Computed values

WMg3As3 (Cmcm) was studied in DFT (PBEsol), where its minimum optical phonon frequency ω_min at the Γ point (imaginary modes negative) equals -68.20 cm-1.

Pd5Co (P-62m) was studied in r2SCAN meta-GGA (remark: doubtful: the run may have ended in a false, metastable or unconverged electronic or spin state; without LO-TO splitting), where its highest optical phonon frequency at Γ equals 195 cm-1.

Within DFT-LDA, AlGaP2 (Pmn21) is found to have an energy of mixing ΔE_mix (reference states: AlP and GaP, both in space group P42/mnm) of 3.643 meV atom⁻¹.

Y2Se3 (P21/m) was studied in DFT (PBEsol), where its average distance from the Y site to its 6 nearest neighbors equals 2.846 angstrom.

Within DFT (PBEsol), In2AgPS2 (I-4m2) is found to have a minimum optical phonon frequency ω_min at the Γ point (imaginary modes negative) of 38.61 cm-1.

Within MS-B86bl, CoGe (Pnma) ((010) in-plane biaxial strain of -2%) is found to have a D(E) averaged from about 0.2 eV below to about 0.2 eV above E_F of 0.760 states/eV per atom.

Ac2ZnO4 (I4/mmm) was studied in HSE06 hybrid DFT, where its minimum optical phonon frequency ω_min at the Γ point (imaginary modes negative) equals 49.97 cm-1.

Within PET-OMAD-S (machine-learned potential), TiRhCu4 (F-43m) (remark: without LO-TO splitting) is found to have a highest optical phonon frequency at Γ of 404 cm-1.

Within DFT-LDA, CoCu2In2 (P3m1) (at 4 GPa) is found to have a D(E) averaged from about 0.2 eV below to about 0.2 eV above E_F of 0.714 states/eV per atom.

Ga4BAs5 (R3m) (under uniaxial strain of -0.5% in the [11-20] direction) was studied in r2SCAN meta-GGA, where its minimum optical phonon frequency ω_min at the Γ point (imaginary modes negative) equals 48.86 cm-1.

SnV6Ge (Pm-3) was studied in PET-OMat-S (machine-learned potential), where its formation energy equals -0.18 eV/atom.

RuPt3 (I4/mmm) (on the lattice of RuIr3) was studied in r2SCAN meta-GGA, where its ρλ perpendicular to the c-axis equals 4.796 10⁻¹⁶ Ω m² and its c-axis resistivity scaling figure of merit (ρ_0λ) equals 8.695 10⁻¹⁶ Ω m².

ZnSrBaAsSb (Pm) was studied in HSE06 hybrid DFT, where its computed E_gap equals 0.95 eV.

Co2RuScC (P4/mmm) ((001) in-plane biaxial strain of -2%) was studied in PBEsol+SOC, where its D(E) averaged from about 0.2 eV below to about 0.2 eV above E_F equals 0.453 states/eV per atom, its largest local magnetic moment (spin contribution) equals 0.494 μB and its largest magnitude of the atomic orbital moment μ_L equals 0.010 μB.

SnO2 (I-4) was studied in r2SCAN meta-GGA (remark: without LO-TO splitting), where its highest optical phonon frequency at Γ equals 855 cm-1. Experiment gives SnO2 (rutile, P42/mnm) a highest zone-centre phonon of 776 cm⁻¹ (B2g Raman).

Within MS2, AlInYLa (F-43m) is found to have a D(E) averaged from about 0.2 eV below to about 0.2 eV above E_F of 0.429 states/eV per atom and an average band velocity magnitude at E_F of 4.864 10⁵ m/s.

LaCl2I (R-3m) was studied in DD-RSH-CAM, where its computed E_gap equals 4.72 eV.

Mg2LaHgP3 (P63/mmc) (+1.2% uniaxial strain along [11-20]) was studied in DFT (PBEsol) (remark: doubtful: differences from other cells or methods may come from unequal k-meshes, smearings or other settings; without LO-TO splitting), where its highest optical phonon frequency at Γ equals 391 cm-1.

KNaAu2Te2 (Amm2) was studied in r2SCAN meta-GGA, where its conduction-band effective mass equals 0.45 m_e.

In2ScYN4 (C2/m) ((001) in-plane biaxial strain of -1.2%) was studied in r²SCAN+rVV10, where its computed E_gap equals 2.38 eV.

AuSbTe (C2/c) was studied in DFT (PBEsol), where its shear modulus (VRH average) equals 22.23 GPa, its Hill-averaged Young's modulus equals 55.92 GPa, its Poisson's ratio (Hill) equals 0.258, its polycrystalline longitudinal sound velocity equals 2.668 km s⁻¹, its transverse wave speed c_T in a polycrystalline solid equals 1.525 km s⁻¹ and its Θ_D (elastic) equals 170.6 K.

AgTiCl6 (P-1) was studied in SevenNet-l3i5 (machine-learned potential) (remark: without LO-TO splitting), where its highest optical phonon frequency at Γ equals 351 cm-1.

YLa3S6 (P3m1) ((11-20) in-plane biaxial strain of -0.5%) was studied in GAM, where its volume equals 26.7 Å³ per atom.

AlGa3PN3 (Pm) was studied in mBEEF (remark: doubtful: it includes the strain energy of another functional's geometry), where its formation energy equals -0.60 eV/atom.

Within HSE06 hybrid DFT, Zn10TiZr (C2/m) is found to have a K_0 of 90 GPa.

GeSi3 (P-4m2) ((001) in-plane biaxial strain of +1.5%) was studied in optPBE-vdW, where its energy difference ΔE with respect to the unstrained lattice equals 4.420 meV atom⁻¹ and its average of the two in-plane principal stresses (tension taken as positive) equals 2.200 GPa.

Within DFT-LDA, Cu4IrTi (F-43m) is found to have a volume of 12.0 Å³ per atom.

Within HSE06 hybrid DFT, VTi (Cmmm) (lattice fixed to that of TiNb) is found to have a D(E) averaged from about 0.2 eV below to about 0.2 eV above E_F of 0.392 states/eV per atom, a spin polarisation of the electronic states near the Fermi level of -95.25 % and a largest local magnetic moment (spin contribution) of 2.581 μB.

BeCdSeTe (P3m1) was studied in revM06, where its computed minimum direct band gap equals 2.818 eV.

Within HSE06 hybrid DFT, NiCo4 (Immm) ((100) in-plane biaxial strain of -1.2%) is found to have a D(E) averaged from about 0.2 eV below to about 0.2 eV above E_F of 0.263 states/eV per atom, a spin polarisation of the electronic states near the Fermi level of -21.57 %, a largest local magnetic moment (spin contribution) of 2.184 μB, an energy difference ΔE with respect to the unstrained lattice of -8.487 meV atom⁻¹ and an average of the two in-plane principal stresses (tension taken as positive) of 2.361 GPa.

Li2SiS3 (Cmc21) (at 8 gigapascals) was studied in DFT-LDA, where its volume equals 16.3 Å³ per atom.

Within r²SCAN+rVV10, CoBr3 (C2/m) (on the lattice of IrBr3) is found to have a computed minimum direct band gap of 1.344 eV.